Formula & Space group & Case & Functional & Remark & Result \\
\hline
self-trapped holes (a peroxide at charge +2) in amorphous In-Ga-Zn oxide (In:Ga:Zn = 2:3:1) & - & on atoms within a few Å of an O site at the VBM, initially bonded to Ga (1.86 Å), Zn (1.88 Å) and In (2.06 Å) & HSE06 (relaxed in HSE06) & a learned potential made the glass; not checked against measurements, and a related check on crystals missed; one site in one model; a lower form of another sort isn't counted & (+2/+1) defect level below the bottom of the conduction band 1.31 eV; (+2/+1) defect level above the top of the valence band 1.34 eV \\
trigonal tellurium & #152 & $\mathrm{H_{i}}$ defect & HSE06 & an unsure finite-size correction; spin-orbit coupling matters here, and is left out; a charge may not be stable; this method missed its lab check & (+1/0) defect level below the bottom of the conduction band 0.04 eV; (0/-1) defect level below the bottom of the conduction band 0.01 eV \\
fluorine incorporated in place of oxygen in an amorphous Ga-Zn-O network (Ga-to-Zn ratio of 1 to 2) & - & O site, originally CN = 4 with r(O–Zn) = 1.95, 1.97, 2.00, 2.02 Å & HSE06 & a learned potential made the glass; not checked against measurements; one site in one model; one of its charges may have a lower form; includes a lasting rearrangement of the glass & (+1/-1) defect level below the bottom of the conduction band -0.99 eV \\
missing oxygen atom in amorphous In-Zn oxide with an In-to-Zn atomic ratio of 1:2 & - & site-averaged & DD-PBE0 & a learned potential made the glass; not checked against measurements; leaves out sites that trap nothing, so probably too deep for the whole film; some of its traps are shallow in r2SCAN, and may ionise in a larger cell & (+2/0) defect level below the bottom of the conduction band -0.01 eV \\
chlorine incorporated in place of oxygen in an amorphous In-Zn-O network (In-to-Zn ratio of 1 to 3) & - & site-averaged & HSE06 & a learned potential made the glass; not checked against measurements; some sites trap no further electrons; some of its traps are shallow in r2SCAN, and may ionise in a larger cell & (+1/-1) defect level below the bottom of the conduction band -1.33 eV \\
a-In-Zn-O (In:Zn = 5:1) containing an O_i defect & - & at a site where it rests at charge 0 as a peroxide ion, with O bonded to Zn at 1.98 Å, Zn at 2.05 Å, In at 2.22 Å, and O bonded to Zn at 2.01 Å, In at 2.42 Å, In at 2.44 Å & HSE06 & a learned potential made the glass; not checked against measurements, and a related check on crystals missed; the RPA puts such levels lower in energy; one site in one model; includes a lasting rearrangement of the glass & (0/-2) defect level below the bottom of the conduction band 0.46 eV \\
interstitial H in amorphous In-Mg oxide (In:Mg = 5:1) & - & 145-atom sample no. 3 & r²SCAN & a learned potential made the glass; not checked against measurements; the RPA puts such levels lower in energy; the trap may ionise in a larger cell & thermodynamic (+1/-1) level measured downwards from the conduction band minimum, with the site optimized separately for each charge state -1.16 eV \\
V_O in amorphous In-Mg-Zn-O (In:Mg:Zn = 3:1:2 at. ratio) & - & site-averaged & HSE06 & a learned potential made the glass; not checked against measurements; the RPA puts such levels lower in energy; leaves out sites that trap nothing, so probably too deep for the whole film; some of its traps are shallow in r2SCAN, and may ionise in a larger cell & (+2/0) defect level below the bottom of the conduction band -0.37 eV; (+2/0) charge transition level below the conduction band minimum, after any downhill hop in each charge state -0.50 eV; +2/0 thermodynamic charge-state transition level below the conduction band minimum, one site for both charges -0.17 eV \\
a-InGaZnO$_{4}$ (cooled at 270 K/ps) with interstitial O & - & at a site where it rests at charge 0 as a peroxide ion, with O bonded to Zn at 2.00 Å, In at 2.09 Å, and O bonded to In at 2.12 Å, Zn at 2.27 Å, Zn at 2.32 Å & HISS & a learned potential made the glass; not checked against measurements, and a related check on crystals missed; a single hole may be bound too weakly; one site in one model; includes a lasting rearrangement of the glass & (-1/-2) defect level below the bottom of the conduction band 1.80 eV; (-1/-2) defect level above the top of the valence band 1.34 eV \\
interstitial O$_{2}$ molecule in 3:1:1 amorphous In-Ga-Zn oxide (ratio In:Ga:Zn) & - & at a void-edge site hosting molecular O$_{2}$ (S = 1) at q = 0, neither O coordinated to a metal & HSE06 & a learned potential made the glass; not checked against measurements, and a related check on crystals missed; one site in one model; includes a lasting rearrangement of the glass & (0/-2) defect level below the bottom of the conduction band 0.54 eV; (-1/-2) defect level below the bottom of the conduction band 0.71 eV \\
missing oxygen atom in amorphous In-Ti oxide with an In-to-Ti atomic ratio of 5:1 & - & site-averaged & DD-PBE0 & a learned potential made the glass; not checked against measurements; single trapped electrons weren't searched, and may be lower in hybrids; leaves out sites that trap nothing, so probably too deep for the whole film; some of its traps are shallow in r2SCAN, and may ionise in a larger cell & (+2/0) defect level below the bottom of the conduction band -0.12 eV; (+2/0) charge transition level below the conduction band minimum, after any downhill hop in each charge state -0.22 eV; +2/0 thermodynamic charge-state transition level below the conduction band minimum, one site for both charges 0.33 eV \\
F on O's site in amorphous In-Ga-Zn oxide (In:Ga:Zn = 2:2:1) & - & at an O site originally bonded to Zn at 1.98 Å, Zn at 1.99 Å, In at 2.13 Å, In at 2.33 Å & HSE06 & a learned potential made the glass; not checked against measurements; one site in one model; includes a lasting rearrangement of the glass & (+1/-1) defect level below the bottom of the conduction band -0.26 eV \\